Computed values

Calculations on a sheet of NbCrSeS3 with MACE-MPA-0 (machine-learned potential) (remark: doubtful: the cell and its end members may not have kept one structure) yield a mixing enthalpy ΔH_mix with respect to CrNbSe4 and CrNbS4 in the same 2D structure of -19.62 meV/atom.